Simulation summary

Q: What does r²SCAN with semicore states give for an O atom (bonded to 1 In and 2 Ga at 1.84 to 2.18 Å) in amorphous 3:1:2 indium-gallium-zinc oxide (no defects, quench #3) (remark: such values missed their lab check; a learned potential made the glass)?
A: The C_Q(¹⁷O) is 5.02 MHz.

Q: What does LAK on r²SCAN geometries give for an O atom (bonded to 3 In; 3.50 Å from the defect) at interstitial H (charge +1; as a hydroxyl; nearest metals In at 2.7 Å, In at 2.7 Å, Ga at 2.9 Å, In at 3.6 Å and Ga at 4.0 Å) in low-density amorphous InGaZnO4 (5.53 g/cm³) (remark: such values missed their lab check; a learned potential made the glass)?
A: The C_Q(¹⁷O) is 4.98 MHz.

Task: estimate the HSE06 on r²SCAN geometries result for an O atom (bonded to 1 In, 1 Ga and 1 Zn; 3.12 Å from the defect) at an O vacancy (charge +2; the missing O was bonded to 1 In and 2 Ga; nearest metals In at 2.1 Å, Ga at 2.6 Å, Ga at 2.7 Å, Zn at 3.2 Å and In at 3.3 Å) in amorphous 2:1:1 indium-gallium-zinc oxide (remark: such values missed their lab check; a learned potential made the glass).
Answer: C_Q(¹⁷O) 6.03 MHz

Task: estimate the HSE06 on r²SCAN geometries result for an O atom (bonded to 2 In and 2 Ga; 2.88 Å from the defect) at interstitial H (charge -1; as H on metal; nearest metals Ga at 1.6 Å, Ga at 2.0 Å, Ga at 2.8 Å, In at 3.2 Å and In at 3.2 Å) in a-InGaO (In:Ga = 1:1) (remark: such values missed their lab check; a learned potential made the glass; usually not the lowest form at this charge).
Answer: C_Q(¹⁷O) 0.55 MHz